Calculated properties

GeSn3TeSe3 in Amm2 by PET-OMAD-S (machine-learned potential) -> V/N 26.4 Å³ per atom
Pb4SnS3Te2 in R3m by rev-vdW-DF2 -> V/N 29.1 Å³ per atom
NiRuF6 in P312, -1% axial strain in the [1-100] direction by r²SCAN -> average strain perpendicular to the loading direction 0.608 %
In2Tl2Al3Bi7 in R3m by SevenNet-0 (machine-learned potential) -> elastic stiffness c44 7.01 GPa, Poisson's ratio (Hill) 0.381, longitudinal sound speed in the polycrystalline material 2.471 km s⁻¹, transverse elastic wave velocity in the polycrystal 1.085 km s⁻¹, θ_D from elastic constants 108.5 K
Ti5WFe4 in P4/mmm, at 4 GPa by r2SCAN+SOC -> V/N 13.1 Å³ per atom
double perovskite Sr2AlTaO6 in Fm-3m, -2% axial strain in the [110] direction by TPSSh -> calculated direct gap E_g,dir 4.465 eV, median energy of optical transitions 10.45 eV
ordered In0.625Ga0.25Al0.125N in P3m1 by LDA -> calculated energy band gap 0.31 eV
TiGeO4 in Cm by PBEsol+U (remark: doubtful) -> reciprocal of the direction-averaged inverse hole effective mass 4.553 mₑ
W5MoN6 in P3m1 by r²SCAN -> ΔE_f -0.14 eV atom⁻¹
As2O3 in R3m, -3% axial strain in the [1-100] direction by LDA (remark: doubtful: it relaxed to a cell whose proportions differ from the given one's by over 8%) -> conduction-band effective mass 0.50 mₑ
Ba4Al6O12Te in I-43m by WC (remark: doubtful: it includes the strain energy of another functional's geometry) -> ΔE_f -2.96 eV atom⁻¹
Nb2VS4Te2 in P3m1 by HSE06+D3(BJ) -> net spin moment 0.32 μB/atom
Rb4MoS4 in P-43m by GGA-PBEsol (remark: without LO-TO splitting) -> highest Γ-point phonon frequency 367 1/cm
Sr2PdPt5Al4 in Cmmm by rev-vdW-DF2+SOC (remark: doubtful) -> average DOS within approximately ±0.4 eV of the Fermi level 0.274 states/eV per atom
ordered GeS0.8Se0.2 in I4/m by GGA-PBEsol -> crystal density 4.848 g cm⁻³, average nearest-neighbour interatomic distance 2.660 angstrom, a-axis length 8.514 angstrom, unit cell dimension c 5.390 angstrom, mean distance between the germanium site and the 6 closest atoms 2.694 angstrom
Fe3NiS6 in R-3 by PBEsol+SOC -> calculated energy band gap 0.00 eV
Sb3Ga3N5As in P3m1, +0.5% biaxial strain in the (0001) plane by rev-vdW-DF2 -> average DOS within approximately ±0.4 eV of the Fermi level 0.256 states/eV per atom, strain energy per atom 0.540 meV/atom, ⟨σ_∥⟩ (tension positive) 1.066 GPa
Ag3MnF7 in Cm by PET-OMat-S (machine-learned potential) -> lowest zone-center optical phonon frequency (negative if imaginary) 38.07 1/cm
Ru3RhNiAl5 in P4mm by HSE -> ΔE_f -0.97 eV atom⁻¹
ordered Sr0.5Ca0.5Ti2O5 in P1, biaxial ε_∥ = -3%, (100) plane by HSE -> a-axis length 5.766 angstrom, b lattice parameter 5.538 angstrom, unit cell dimension c 7.139 angstrom, crystal density 3.965 g cm⁻³, average nearest-neighbour interatomic distance 1.870 angstrom, minimum first-shell coordination distance d_min of Ti 1.773 angstrom
Sr3Sb2O8 in R-3m, biaxial ε_∥ = -1%, (0001) plane by GGA-PBEsol (remark: doubtful) -> reciprocal of the direction-averaged inverse hole effective mass 2.131 mₑ
Rn in P6_3/mmc by r2SCAN+D3(BJ) -> reciprocal of the direction-averaged inverse hole effective mass 1.279 mₑ
ordered HfS1.5Se0.5 in Pm by N12 (remark: doubtful: it includes the strain energy of another functional's geometry) -> ΔE_f -1.42 eV atom⁻¹
BaVAsO6 in P312 by MGGAC -> reciprocal of the direction-averaged inverse hole effective mass 2.046 mₑ
ScNi2InN in P4/mmm by BEEF-vdW -> ΔE_f -0.33 eV atom⁻¹
Pt3CuNi4 in Pmm2 by MGGAC -> net spin moment 0.53 μB/atom
NaFeSb2O6 in R3 by PET-OMat-S (machine-learned potential) (remark: not the ground state) -> arithmetic mean of the Voigt and Reuss shear moduli 35.17 GPa, Young's modulus E in the Hill approximation 82.91 GPa, elastic stiffness c11 161.1 GPa, elastic stiffness c12 61.45 GPa, elastic stiffness c13 13.42 GPa, elastic stiffness c33 29.60 GPa
C2H4N2Te2 in P21/c, on the lattice of C2H4N2Se2 by HSE06+D3 -> calculated energy band gap 1.36 eV
ordered Ba2CaSn0.5Ge0.5Te4 in C2/m, applied [001]–[010] shear of +4.5% by r²SCAN (remark: doubtful) -> conduction-band effective mass 0.42 mₑ
PbZn4S3Se2 in Imm2 by PET-MAD-S 1.6 (machine-learned potential) -> V/N 23.4 Å³ per atom
RaMnTeO6 in P312 by HSE -> net spin moment 0.33 μB/atom
Ba3ZrTi2O9 in Amm2, external pressure of 12 GPa by evGW0@r2SCAN -> calculated direct gap E_g,dir 4.161 eV